## Cs1 Rb1 S4 W1 (space group P2_1/m, monoclinic)
r2SCAN+rVV10 shifted to the HSE06 gap results
principal refractive index at 589 nm (axis inclined 34° to c): 2.29
RI at 589 nm (vibration direction 13° from a): 2.34
refractive index along the b axis at 589 nm: 2.35

## Ca1 Pd1 Si3 Sr1 (space group Fmmm, orthorhombic)
r2SCAN meta-GGA results
mean Bader effective charge QB of Sr: 1.37 e
mean Bader effective charge QB of Ca: 1.45 e
mean Bader effective charge QB of Pd: -1.18 e
mean Bader effective charge QB of Si: -0.55 e

## Cl1 In1 O3 Se1 (space group Pbca, orthorhombic)
r2SCAN+rVV10 results
occupation n_5s per In atom: 0.6
normalized first moment of the occupied In 5s projected density of states about the VBM: -5.58 eV
occupation n_5p per In atom: 0.8
normalized first moment of the occupied In 5p projected density of states about the VBM: -3.50 eV
occupation n_4p per Se atom: 2.1
normalized first moment of the occupied Se 4p projected density of states about the VBM: -4.62 eV

## Al2 Ge1 Mg1 O6 (space group C2/c, monoclinic)
r2SCAN meta-GGA results
electron band mass: 0.46 m0

## Se11 Ta2 Tl4 (space group P-1, triclinic)
r2SCAN+rVV10 results
electron band mass: 1.90 m0

## Br5 Cs2 I1 U1 (space group I4mm, tetragonal)
r2SCAN+U results
hole effective mass in the ab plane: 6.0 m0
c-axis hole effective mass: 4.1 m0

## PuCm2O6 (space group P-3m1, trigonal)
r2SCAN+U results
ε″ (interband, 3 eV): 2.4
ε″ (interband, 5 eV): 4.6

## La2Co2Al (space group C2/c)
r2SCAN meta-GGA results
ρ × λ (worst axis): 40.0 ×10⁻¹⁶ Ω m²

## Mn2 Pt1 Ti3 (space group P4/mmm, tetragonal)
r2SCAN meta-GGA results
density of states at the Fermi energy including spin-orbit interaction: 0.28 per eV per atom
E_coh (SOC): 4.72 eV/atom

## Ba2 O8 P2 Sr1 (space group R-3m, rhombohedral)
HSE06 hybrid DFT results
calculated bandgap: 7.17 eV

## Al1 Ga2 Ni5 (space group I4/mmm, tetragonal)
r2SCAN meta-GGA results
real dielectric function ε1(633 nm): -8.1
imaginary part of the relative permittivity at 633 nm: 16

## Hf2ON2 (space group P1)
r2SCAN meta-GGA results
E_above_hull: 0.0 meV per atom
crystal binding energy relative to isolated atoms: 7.50 eV/atom
density: 10.49 g cm⁻³
SOC-corrected formation energy: -2.465 eV/atom

## C20H22O6 (space group C2, monoclinic)
r2SCAN+rVV10 results
electron density-of-states effective mass: 2.1 m0
effective conduction band density of states (300 K): 7.5e+19 cm⁻³
spacing of the two lowest CBs: 0.35 eV
mdh*: 27 m0
effective density of states in the valence band at 300 K: 3.5e+21 cm⁻³
energy separation between the two highest valence bands: 0.02 eV

## β-zinc orthoarsenite
r2SCAN meta-GGA results
electron density-of-states effective mass: 2.3 m0
effective conduction band density of states (300 K): 8.9e+19 cm⁻³
spacing of the two lowest CBs: 0.00 eV
hole effective mass mh*: 6.9 m0
mdh*: 6.1 m0
effective density of states in the valence band at 300 K: 3.7e+20 cm⁻³

## Cd1 Cr2 O8 Y1 (space group I-4m2, tetragonal)
r2SCAN+U results
mean Bader effective charge QB of Y: 2.31 e
mean Bader effective charge QB of Cd: 1.46 e
mean Bader effective charge QB of Cr: 2.16 e
mean Bader effective charge QB of O: -1.01 e

## Sn4 Ti1 V1 (space group I4/mcm, tetragonal)
r2SCAN meta-GGA results
shear modulus: 46.1 GPa
Young's modulus (Y): 116 GPa
Poisson's ratio ν: 0.26
density: 7.27 g cm⁻³
inverse volume compressibility: 79.8 GPa
A^U: 0.08

## Ge1 La1 Rh6 Si3 (space group P-6m2, hexagonal)
r2SCAN meta-GGA results
mean imaginary dielectric constant ε₂ due to interband transitions at wavelengths of 800 to 2500 nm: 29

## Br1 Cl3 Cu3 (space group P6_3/m, hexagonal)
r2SCAN+rVV10 results
formation energy from the elements: -0.61 eV/atom

## Cs2 Na1 Se4 Ta1 (space group Fddd, orthorhombic)
r2SCAN+rVV10 results
occupation n_5p per Cs atom: 6.0
normalized first moment of the occupied Cs 5p projected density of states about the VBM: -7.73 eV
occupation n_5d per Ta atom: 3.7
occupation n_4p per Se atom: 4.8
normalized first moment of the occupied Se 4p projected density of states about the VBM: -1.34 eV

## Ni1 Pt2 Sc3 Sn3 (space group P-62m, hexagonal)
r2SCAN meta-GGA results
mean imaginary dielectric constant ε₂ due to interband transitions at wavelengths of 800 to 2500 nm: 24

## Au5 Bi1 Si2 Sr1 (space group P4/mmm, tetragonal)
r2SCAN meta-GGA results
Vzz(Bi): 18.6 ×10²¹ V/m²
ηQ(Bi): 0.00
magnitude of CQ(Bi): 190 MHz
maximum bismuth nuclear quadrupole resonance (NQR) frequency: 31.6 MHz

## MgGaCrS4 (space group Imma)
r2SCAN meta-GGA results
mean Bader effective charge QB of Mg: 1.67 e
mean Bader effective charge QB of Ga: 1.41 e
mean Bader effective charge QB of Cr: 1.44 e
mean Bader effective charge QB of S: -1.13 e

## Na3La2(BO3)3 (space group Amm2)
r2SCAN meta-GGA results
occupation n_2p per O atom: 4.9
normalized first moment of the occupied O 2p projected density of states about the VBM: -2.19 eV

## Cd1 Cl5 Fe1 Rb1 (space group C2/c, monoclinic)
r2SCAN+U+rVV10 results
occupation n_3p per Cl atom: 5.7
normalized first moment of the occupied Cl 3p projected density of states about the VBM: -2.46 eV